Computed values

Crystal & Space group & Functional & E − E(Pm-3m) [meV per atom] \\
\hline
rhombohedral KNbO3 & R3m & MACE-MPA-0 (machine-learned potential) & -12.56 \\